Computed values

At the harmonic transition-state theory on rev-vdW-DF2 level, the reaction Hf(NH2)Cp2Cl2* → Hf(NH2)Cp2Cl* + Cl* on Hf/N-terminated HfN(100) (remark: this method missed its lab check on barriers) shows a log10(k_rev/s⁻¹) at 300 °C, per site at unit coverages of 1.6. At the detailed balance with unit sticking on r2SCAN+rVV10//rev-vdW-DF2 level, SiF₃CH₃/Mo₅Si₃(110) (Si-terminated) (remark: the same calculation in rev-vdW-DF2 missed its lab check on binding energies) shows a log10 of the rate constant for desorption in s⁻¹ at 200 °C of 12.3, a log10 of the rate constant for desorption in s⁻¹ at 300 °C of 12.8 and a log10 of the rate constant for desorption in s⁻¹ at 400 °C of 13.0. According to r2SCAN+rVV10, a PbZr₀.₅Ti₀.₅O₃(001) thin-film capacitor (polar tetragonal P4mm phase) with TiC(001) electrodes at zero bias (short circuit) (16 cation planes thick, ending in (Zr,Ti)O2 below and PbO above, ordered alloy, rock-salt TiC strained to fit the film, abrupt single-domain model, polarized toward the top interface, at the interface that the polarization points away from) (remark: not checked against measurements; the electrode is strained by up to 7.7%) has a distance between the film's outermost cation plane and the first electrode plane of 2.46 angstrom, an electrode rumpling (first atomic layer) of 0.26 angstrom, a Bader charge per unit area of the electrode half nearer the interface of 1.85 e/nm², an average Bader charge of the film's outermost O atoms of -1.27 e and a max. height of film O above the film's terminating cation layer of 0.37 angstrom. According to rev-vdW-DF2//r2SCAN+rVV10, the reaction Mg* + CNCH3(g) → Mg(CNCH3)* at a top Mg atom (originally bonded to 5 Cl) on (101̄4) surface of MgCl₂ (1.56 nm² cell) (remark: not checked against measurements) has a reaction energy ΔE for taking up the ligand of -0.84 eV.